Calculated properties

1. Ru(0001) with no preadsorbed species, band of the symmetric Ru-C stretch of CH2 bonded to C and three Ru (mixed with the skeletal bend at Ru bonded to C and 9 Ru; 2 modes per cell) at the reacting site after the step ZnEt* → Zn* + Et* (earlier: ZnEt2 dissociates at its bond to Et), 1.0 nm² cell: DFT (PBEsol) (remark: the product may have lower forms) ⟨d⟩ of the stretching bonds 2.177 angstrom
2. ZnTe (zinc telluride) in F4̄3m, no. 216, carbon-for-zinc substitution, neutral, 1e20 defects/cm³: PBEsol (partly with r²SCAN force constants) + T-matrix and Boltzmann transport (remark: the same calculation in r2SCAN missed its lab check; from a small supercell, whose images affect the defect strongly) lattice thermal conductivity at 300 K with defect scattering from the mass difference only 19.9 W m⁻¹ K⁻¹, κL (300 K, defect IFC perturbation only) 11.3 W m⁻¹ K⁻¹
3. amorphous In-Ga-Zn oxide (In:Ga:Zn = 3:2:1), Ga atom (bonded to 5 O; 2.99 Å from the defect) at interstitial H (charge -1; as H on metal; nearest metals In at 1.8 Å, In at 1.9 Å, Ga at 2.9 Å, Ga at 3.0 Å and Ga at 3.1 Å): r2SCAN meta-GGA (remark: such values missed their lab check; a learned potential made the glass; usually not the lowest form at this charge; includes a lasting rearrangement of the glass) C_Q (e²qQ/h) of ⁷¹Ga -22.7 MHz, quadrupolar asymmetry parameter ηQ 0.20
4. rutile germania in P4₂/mnm, no. 136, chromium-for-germanium substitution, in its lowest form at each charge: DD-r²SCAN (remark: the supercell may bias an open shell's anisotropy; not checked against measurements) formation energy sensitivity to equibiaxial tensile strain in the (001) plane for the defect with charge 0, ∂E_form/∂ε 13 meV/%, strain derivative of the defect formation energy under uniaxial tension along [100], charge state 0 3 meV/%